DFT results

Task: estimate the r²SCAN result for YSc4AlN6 [P2/m, No. 10].
Answer: cell volume per atom 11.6 Å³/atom